First-principles data

- cubic BaF$_{2}$ (Fm$\bar{3}$m), -1% biaxial strain in the (110) plane: MACE-MPA-0 (machine-learned potential) energy difference ΔE with respect to the unstrained lattice 1.158 meV atom⁻¹, average in-plane stress (σ$_{xx}$ + σ$_{yy}$)/2 (tensile > 0) -0.893 GPa
- MoIrGe$_{2}$ (P2$_{1}$), -2.4% biaxial strain in the (001) plane: MACE-MPA-0 (machine-learned potential) energy difference ΔE with respect to the unstrained lattice 10.39 meV atom⁻¹, average in-plane stress (σ$_{xx}$ + σ$_{yy}$)/2 (tensile > 0) -4.729 GPa
- WZrS$_{3}$Se (P3m1), +2.4% biaxial strain in the (0001) plane: r²SCAN+D3(BJ) energy difference ΔE with respect to the unstrained lattice 16.60 meV atom⁻¹, average in-plane stress (σ$_{xx}$ + σ$_{yy}$)/2 (tensile > 0) 5.207 GPa
- W5Mo3 (P2), +2.25% shear strain between [001] and [010]: EAM (force field) energy difference ΔE with respect to the unstrained lattice 3.548 meV atom⁻¹, shearing stress 3.194 GPa
- NaBiF2Br2 (P4mm), +2% biaxial strain in the (001) plane: GGA-PBEsol energy difference ΔE with respect to the unstrained lattice 3.180 meV atom⁻¹, average in-plane stress (σ$_{xx}$ + σ$_{yy}$)/2 (tensile > 0) 1.289 GPa
- Sr$_{2}$ZnN$_{2}$ (I4/mmm), +2% biaxial strain in the (100) plane, other dimensions held: LDA energy difference ΔE with respect to the unstrained lattice 9.415 meV atom⁻¹, average in-plane stress (σ$_{xx}$ + σ$_{yy}$)/2 (tensile > 0) 4.026 GPa
- Sr$_{2}$Sn$_{2}$As$_{3}$Cl$_{3}$ (Cm), -2.25% biaxial strain in the (100) plane, other dimensions held: rev-vdW-DF2 energy difference ΔE with respect to the unstrained lattice 7.341 meV atom⁻¹, average in-plane stress (σ$_{xx}$ + σ$_{yy}$)/2 (tensile > 0) -1.856 GPa
- nitratine (NaNO$_{3}$) (R$\bar{3}$c), +1.5% biaxial strain in the (11-20) plane: GGA-PBE energy difference ΔE with respect to the unstrained lattice 0.415 meV atom⁻¹, average in-plane stress (σ$_{xx}$ + σ$_{yy}$)/2 (tensile > 0) 0.664 GPa